Zr₂GeTe [No. 160] by r2SCAN -> interband contribution to ε_2 at 0.5 eV 66, interband contribution to ε_2 at 0.75 eV 46, interband contribution to ε_2 at 1 eV 30, interband contribution to ε_2 at 1.25 eV 21, interband contribution to ε_2 at 1.5 eV 19, interband contribution to ε_2 at 2 eV 17
Cu₂PdSe₃ [No. 12] by r2SCAN -> interband contribution to ε_2 at 3 eV 4.1, interband contribution to ε_2 at 5 eV 6.0
CaBi3O6 [R-3] by r2SCAN -> ⟨q_Bader⟩(Ca) 1.60 e, ⟨q_Bader⟩(Bi) 1.97 e, ⟨q_Bader⟩(O) -1.25 e
LiAg₂BrCl₂ [No. 36] by r²SCAN+rVV10 -> electron effective mass m_e* along the c direction 0.34 m_0, b-axis electron effective mass 0.42 m_0, conduction-band effective mass along a 0.53 m_0
SrMnO₄ (strontium manganate(VI)) [No. 14] by r²SCAN+U shifted to the HSE06 gap -> calculated energy difference ΔE (absorption onset minus band gap) 0.02 eV, optical absorption edge at 10 μm⁻¹ (direct transitions only) 2.07 eV, α_dir(589 nm) 15 per μm, ideal PCE at 0.5 μm absorber thickness (direct transitions only) 21.1 %
CsSr₂TaO₅ [No. 71] by r2SCAN -> magnitude of the Sr quadrupole coupling constant 37.7 MHz, Sr NQR frequency ν_NQR (highest line) 6.27 MHz, electric field gradient V_zz at Ta -23.8 ×10²¹ V/m², quadrupole asymmetry parameter for tantalum 0.86, magnitude of the Ta quadrupole coupling constant 1826 MHz, Ta NQR frequency ν_NQR (highest line) 360 MHz
CaNi2CuGa4 [R-3m] by r2SCAN -> electric field gradient V_zz at Ca 0.38 ×10²¹ V/m², quadrupole asymmetry parameter for calcium 0.00, magnitude of the Ca quadrupole coupling constant 0.376 MHz, Ca NQR frequency ν_NQR (highest line) 0.081 MHz, electric field gradient V_zz at Ni 0.89 ×10²¹ V/m², quadrupole asymmetry parameter for nickel 0.00
CsZnInAs2 [C2/m] by r²SCAN+rVV10 -> electron effective mass m* 0.34 m_0